compound & symmetry & theory & Θ_D (elastic) [K] \\
\hline
Pt₂PdAu₃ & P-3m1 & PET-OMAD-S (machine-learned potential) & 200.7 \\
ordered Ge₀.₂₅Si₀.₇₅ & P2/m & PET-OMAD-S (machine-learned potential) & 469.2 \\
Zr2TiNi & P4/mmm & PBEsol & 324.0 \\
GaAl₃AsSb₃ & Amm2 & PET-OMAD-S (machine-learned potential) & 282.8 \\
Mo₂RuNi & P4/mmm & PBEsol & 488.9 \\
ordered Sn₀.₅Ge₂.₅Pb & Cmm2 & PBEsol & 205.1 \\
Na4ZnAs2 & R-3m & PBEsol & 219.8 \\
CoNiZn₂ & P4/mmm & PBEsol & 429.5 \\
CoAuIn & Imma & PBEsol & 283.9 \\
Mg₄ZnS₂Te₃ & Imm2 & MACE-MPA-0 (machine-learned potential) & 241.5 \\
ordered Sn₀.₅Ge₀.₂Si₀.₃ & Imm2 & MACE-MPA-0 (machine-learned potential) & 210.4 \\
NaCd₂GaO₄ & I-42m & PBEsol & 270.6 \\
BaMg₂O₃ & Immm & PBEsol & 515.9 \\
Zr₂Ru₃PdSi₃ & Amm2 & PBEsol & 414.0 \\
LiBS₂ & I-42d & vdW-DF2 & 571.6 \\
ordered MgS₀.₂Te₀.₈ & I-4 & HSE06 & 217.0 \\
NbRhIr2 & P4/mmm & PBEsol & 473.4 \\
KAlGeO₄ & I-4 & PBEsol & 351.1 \\
LaPtCu₂ & R3m & PBEsol & 230.9 \\
Y4AsN3 & Pm-3m & PBEsol & 521.4 \\
Y₄Te₃S₄ & C2/m & PBEsol & 258.0 \\
BeCd₂HgTe₄ & I-42m & PET-OMat-S (machine-learned potential) & 175.6 \\
Ba2Sr2AsSbCl2 & P2/m & PBEsol & 191.3 \\
Mg₂Cd₂S₃Te & Cmmm & PBEsol & 328.3 \\